MoCrHg2F6 in I4/mmm, tetragonal; DFT (PBE); average volume per atom: 28.2 Å3/atom
HfScAsTe in R3m, rhombohedral; r2SCAN meta-GGA; average volume per atom: 22.1 Å3/atom
Hg2Pd2PrCa3 in P4/mmm, tetragonal; r2SCAN meta-GGA; crystallographic density Dx: 7.44 g/cm^3; decomposition energy (negative if stable): 69 meV per atom; DOS at the Fermi level: 0.53 per eV per atom
VOBr2 in Imm2, orthorhombic; r²SCAN+D4; magnetic moment: 0.00 Bohr magnetons per atom
Sr2MgP2 in Ibam; the study of doping limits (r²SCAN, against HSE06's band edges); VBM-referenced Fermi energy at the hole-doping limit: 0.22 eV; n-type doping limit below the CBM: -0.01 eV
Tl4Na2SCl4 in P4/mnc, tetragonal; r2SCAN meta-GGA; electronic contribution to the dielectric constant from r2SCAN: 5.34
NbIn3Te4 in I-43m, cubic; HSE06 hybrid DFT; computed energy gap: 1.47 eV
Nb3Li5O6F3 in P-62m, hexagonal; r2SCAN meta-GGA; heat of formation: -2.79 eV per atom